{"formula": "wurtzite AlN", "sg": "P63mc", "case": "Au on Al's site, net spin 3 μB at charge +1 and 2 μB at charge 0", "xc": "HISS", "remark": "such values missed their lab check", "structural relaxation energy of the q = +1 state from the atomic positions of the q = 0 state [eV]": 0.58, "Huang-Rhys parameter for charge state +1, from the relaxed geometry of charge state 0": 17, "effective harmonic phonon energy of the q = +1 potential energy curve in the +1/0 configuration coordinate diagram [meV]": 25, "structural relaxation energy of the q = 0 state from the atomic positions of the q = +1 state [eV]": 0.56, "Huang-Rhys parameter for charge state 0, from the relaxed geometry of charge state +1": 16, "effective harmonic phonon energy of the q = 0 potential energy curve in the +1/0 configuration coordinate diagram [meV]": 25}
{"formula": "diamond cubic Si", "sg": "Fd-3m", "case": "As on Si's site next to As on Si's site, net spin 1 μB at charge +1 and 0 μB at charge 0", "xc": "DFT-r2SCAN", "remark": "it has rearranged away from the named sites; the pair isn't bound at some charges; such values missed their lab check", "structural relaxation energy of the q = +1 state from the atomic positions of the q = 0 state [eV]": 0.68, "structural relaxation energy of the q = 0 state from the atomic positions of the q = +1 state [eV]": 0.01}
{"formula": "ordered Hf0.5Zr0.5O2", "sg": "Pc, monoclinic", "case": "Au replacing Hf (Au_Hf), μ_tot(q = -3) = 0 μB, μ_tot(q = -4) = 1 μB", "xc": "HISS", "remark": "it has rearranged away from the named sites; one charge is never the lowest (negative U); from an extrapolated curve; such values missed their lab check", "structural relaxation energy of the q = -4 state from the atomic positions of the q = -3 state [eV]": 1.60, "Huang-Rhys parameter for charge state -4, from the relaxed geometry of charge state -3": 65}
{"formula": "zinc blende ZnS", "case": "S vacancy defect (v_S), μ_tot(q = -1) = 1 μB, μ_tot(q = -2) = 0 μB", "xc": "DFT-r2SCAN", "remark": "such values missed their lab check", "structural relaxation energy of the q = -1 state from the atomic positions of the q = -2 state [eV]": 0.51, "Huang-Rhys parameter for charge state -1, from the relaxed geometry of charge state -2": 28, "effective harmonic phonon energy of the q = -1 potential energy curve in the -1/-2 configuration coordinate diagram [meV]": 16, "structural relaxation energy of the q = -2 state from the atomic positions of the q = -1 state [eV]": 0.54, "Huang-Rhys parameter for charge state -2, from the relaxed geometry of charge state -1": 25, "effective harmonic phonon energy of the q = -2 potential energy curve in the -1/-2 configuration coordinate diagram [meV]": 20}
{"formula": "α-quartz silica", "case": "C–Ge defect pair (C_Si–Ge_Si), μ_tot(q = 0) = 0 μB, μ_tot(q = -1) = 1 μB", "xc": "DD-r²SCAN", "remark": "one charge is never the lowest (negative U); from an extrapolated curve; such values missed their lab check", "structural relaxation energy of the q = -1 state from the atomic positions of the q = 0 state [eV]": 3.00}
{"formula": "monoclinic zirconia", "sg": "P21/c, monoclinic", "case": "Mn replacing Zr (Mn_Zr), μ_tot(q = -1) = 4 μB, μ_tot(q = -2) = 5 μB", "xc": "DFT-r2SCAN", "remark": "such values missed their lab check", "structural relaxation energy of the q = -1 state from the atomic positions of the q = -2 state [eV]": 1.23, "Huang-Rhys parameter for charge state -1, from the relaxed geometry of charge state -2": 27, "effective harmonic phonon energy of the q = -1 potential energy curve in the -1/-2 configuration coordinate diagram [meV]": 40, "structural relaxation energy of the q = -2 state from the atomic positions of the q = -1 state [eV]": 1.36, "Huang-Rhys parameter for charge state -2, from the relaxed geometry of charge state -1": 35, "effective harmonic phonon energy of the q = -2 potential energy curve in the -1/-2 configuration coordinate diagram [meV]": 34}
{"formula": "β-silicon nitride", "case": "O–O defect pair (O_N–O_i), N site with 3 Si ligands, mean bond length 1.73 Å, net spin moment 1 μB when the charge is 0 and 0 μB when it is -1", "xc": "DD-r²SCAN", "remark": "from an extrapolated curve; such values missed their lab check", "structural relaxation energy of the q = 0 state from the atomic positions of the q = -1 state [eV]": 1.69, "Huang-Rhys parameter for charge state 0, from the relaxed geometry of charge state -1": 37}
{"formula": "wurtzite ZnO", "sg": "P63mc", "case": "P on O's site, net spin 1 μB at charge 0 and 0 μB at charge -1", "xc": "HISS", "remark": "such values missed their lab check", "structural relaxation energy of the q = 0 state from the atomic positions of the q = -1 state [eV]": 0.71, "Huang-Rhys parameter for charge state 0, from the relaxed geometry of charge state -1": 21, "effective harmonic phonon energy of the q = 0 potential energy curve in the 0/-1 configuration coordinate diagram [meV]": 28, "structural relaxation energy of the q = -1 state from the atomic positions of the q = 0 state [eV]": 0.78, "Huang-Rhys parameter for charge state -1, from the relaxed geometry of charge state 0": 21, "effective harmonic phonon energy of the q = -1 potential energy curve in the 0/-1 configuration coordinate diagram [meV]": 31}
{"formula": "gallium nitride (GaN)", "case": "Fe–Ge defect pair (Fe_Ga–Ge_Ga), μ_tot(q = +1) = 5 μB, μ_tot(q = 0) = 4 μB", "xc": "HISS", "remark": "such values missed their lab check", "structural relaxation energy of the q = +1 state from the atomic positions of the q = 0 state [eV]": 0.62, "Huang-Rhys parameter for charge state +1, from the relaxed geometry of charge state 0": 8.6, "effective harmonic phonon energy of the q = +1 potential energy curve in the +1/0 configuration coordinate diagram [meV]": 68, "structural relaxation energy of the q = 0 state from the atomic positions of the q = +1 state [eV]": 0.61, "Huang-Rhys parameter for charge state 0, from the relaxed geometry of charge state +1": 8.8, "effective harmonic phonon energy of the q = 0 potential energy curve in the +1/0 configuration coordinate diagram [meV]": 64}
{"formula": "monoclinic hafnium oxide", "case": "N–Ta defect pair (N_O–Ta_Hf), O site with 4 Hf ligands, mean bond length 2.20 Å, net spin moment 1 μB when the charge is -1 and 2 μB when it is -2", "xc": "DFT-HSE06", "remark": "the pair isn't bound at some charges; such values missed their lab check", "structural relaxation energy of the q = -1 state from the atomic positions of the q = -2 state [eV]": 0.76, "Huang-Rhys parameter for charge state -1, from the relaxed geometry of charge state -2": 14, "effective harmonic phonon energy of the q = -1 potential energy curve in the -1/-2 configuration coordinate diagram [meV]": 47, "structural relaxation energy of the q = -2 state from the atomic positions of the q = -1 state [eV]": 0.67, "Huang-Rhys parameter for charge state -2, from the relaxed geometry of charge state -1": 12, "effective harmonic phonon energy of the q = -2 potential energy curve in the -1/-2 configuration coordinate diagram [meV]": 43}
{"formula": "monoclinic gallium oxide", "case": "P replacing O (P_O), O site with 4 Ga ligands, mean bond length 2.01 Å, net spin moment 0 μB when the charge is +5 and 1 μB when it is +4", "xc": "HISS", "remark": "it has rearranged away from the named sites; the same atoms are lower as another defect; one charge is never the lowest (negative U); an unsure charge correction; from an extrapolated curve; such values missed their lab check", "structural relaxation energy of the q = +4 state from the atomic positions of the q = +5 state [eV]": 1.93, "Huang-Rhys parameter for charge state +4, from the relaxed geometry of charge state +5": 47}
{"formula": "4H-silicon carbide", "case": "C–C defect pair (C_i–C_i), μ_tot(q = +2) = 0 μB, μ_tot(q = +1) = 1 μB", "xc": "DFT-HSE06", "remark": "such values missed their lab check", "structural relaxation energy of the q = +2 state from the atomic positions of the q = +1 state [eV]": 0.49, "Huang-Rhys parameter for charge state +2, from the relaxed geometry of charge state +1": 6.4, "effective harmonic phonon energy of the q = +2 potential energy curve in the +2/+1 configuration coordinate diagram [meV]": 72, "structural relaxation energy of the q = +1 state from the atomic positions of the q = +2 state [eV]": 0.64, "Huang-Rhys parameter for charge state +1, from the relaxed geometry of charge state +2": 6.9, "effective harmonic phonon energy of the q = +1 potential energy curve in the +2/+1 configuration coordinate diagram [meV]": 89}